| crystal | symmetry | case | method | computed band gap [eV] | experimental value |
|---|---|---|---|---|---|
| defect chalcopyrite cadmium gallium telluride | - | - | HSEsol | 1.95 | - |
| Mg3Sb2 | P-4m2 | - | BEEF-vdW | 0.49 | Mg3Sb2 (P-3m1): band gap 0.8 eV |
| LiSnN | P63mc | - | DFT-HSE06 | 1.37 | - |
| 1T-tantalum diselenide | - | - | r²SCAN+rVV10 | 0.00 | TaSe2 (phase not stated): band gap 0 eV (a metal, no gap) |
| Ruddlesden–Popper antiperovskite Li7O2Br3 | - | - | DD-r²SCANH with spin-orbit coupling | 7.56 | - |
| Ag2CsAs | I4_1/amd, tetragonal | - | DFT-HSE06 | 1.33 | - |
| Be2YbEuSi2 | P-3m1, trigonal | - | DFT-r2SCAN | 0.00 | - |
| LuCsTe2 | P6_3/mmc, hexagonal | - | DFT-HSE06 | 2.10 | - |
| PtNi2P6 | P2_1/c, monoclinic | - | DFT-r2SCAN | 0.00 | - |
| LiCs2PO4 | Cmc2_1, orthorhombic | start: r²SCAN | GW (G₀W₀@r²SCAN) | 7.65 | - |
| FeCoP3S | P21 | - | DFT-HSE06 | 1.45 | - |
| NbI3Br | Cmc2_1, orthorhombic | - | r²SCAN+D4 | 0.86 | - |
| NiMnAs | P6_3/mmc, hexagonal | - | DFT-r2SCAN | 0.00 | - |
| PdLi6I8 | Fm-3m, cubic | - | r²SCAN+rVV10 | 0.44 | - |
| zirconium nitride fluoride | Pmmn, orthorhombic | - | DFT-HSE06 | 3.07 | - |
| hexagonal rubidium manganese trichloride | - | - | r²SCAN+U+rVV10 | 4.67 | - |
| CsK2ScP2O8 | P-3m1, trigonal | - | DFT-r2SCAN | 4.77 | - |
| Co3Li6I14 | P-1, triclinic | - | r²SCAN+rVV10 | 1.08 | - |
| Rh3SrSb2 | P6/mmm, hexagonal | - | DFT-r2SCAN | 0.00 | - |
| CrCu2AgCl6 | R-3, rhombohedral | - | DFT-PBE | 0.68 | - |
| Ta4B15 | P-6m2 | - | DFT-r2SCAN | 0.00 | - |
| BiAg2TeI3 | Pm, monoclinic | - | r²SCAN+rVV10 | 1.62 | - |
| CdMgCs2H6 | P-3m1, trigonal | - | PBE0 | 3.60 | - |
| MoTe4Br | P-1 | - | DFT-HSE06 | 1.25 | - |